Simulation summary

triclinic H4Mn7O24P6 (space group P-1) by r²SCAN+U => heat of formation -2.3 eV per atom
tetragonal Ca2PbSnTe4 (space group I-4m2) by HSE => heat of formation -1.1 eV per atom
monoclinic O7Si2Ti2 (space group C2/m) by HSE => heat of formation -3.0 eV per atom
tetragonal As4BeSn2Zn (space group I-4) by r²SCAN => heat of formation -0.3 eV per atom
quadruple perovskite Cu3NaO12Ru4 by r²SCAN => heat of formation -1.1 eV per atom
tetragonal Co2Si2Zr (space group I4/mmm) by revTPSS => heat of formation -0.9 eV per atom
rhombohedral Cl8Li2Mg3 (space group R-3m) by r²SCAN => heat of formation -2.1 eV per atom
orthorhombic Pt4Si (space group Pbcm) by r²SCAN => heat of formation -0.4 eV per atom
Fe4Ni3 (space group I4/mmm) by r²SCAN => heat of formation -0.1 eV per atom
tetragonal BaCu2O2 (space group I4_1/amd) by r²SCANh => heat of formation -1.5 eV per atom
half-Heusler MgNiSb by r²SCAN => heat of formation -0.4 eV per atom
Y2MnFeO6 (space group P21/c) by HSEsol => heat of formation -2.9 eV per atom
hexagonal Pd5Sr (space group P6/mmm) by r²SCAN+rVV10 => heat of formation -0.4 eV per atom
orthorhombic GeSiTi (space group Cmcm) by r²SCAN => heat of formation -0.4 eV per atom
orthorhombic Ba2Bi3Pa (space group Fddd) by r²SCAN => heat of formation -0.9 eV per atom
Zn2TiO4 (space group P4322) by r²SCAN => heat of formation -2.4 eV per atom; vs observed: formation enthalpy = -1649.8 kJ/mol (tetragonal, 298 K)